Calculated properties

formula; space group; case; functional; result
(0001)-oriented 4H-germanium surface; P6₃/mmc; film thickness: 6.7 Å, termination: H; DFT (PBEsol); surface energy referenced to the bulk and molecular H₂ 0.188 J m⁻²
YScInN3; I4mm; -; DFT (PBE); "hole conductivity effective mass (directional harmonic mean) 0.379 m_0; shear modulus (VRH average) 103.3 GPa; Hill Young's modulus EH 257.1 GPa; c11 330.8 GPa; c12 66.55 GPa"
orthorhombic Re₂RuPtSi₂; Pmn2₁; neutral Si vacancy (next to 3 Pt, 5 Re and 1 Ru), 24-atom host supercell, chemical potentials taken from the elemental phases; PET-MAD-S 1.6 (machine-learned potential); energy of formation 2.90 eV
MgPbO3; R3c; Ga substituting for Mg, 1 in 8; DFT (PBEsol); "a 5.410 Å; c-axis lattice parameter 14.38 Å; average distance from the impurity site to the 6 nearest atoms 2.028 Å; per-atom volume change ΔV/V0 0.252 %"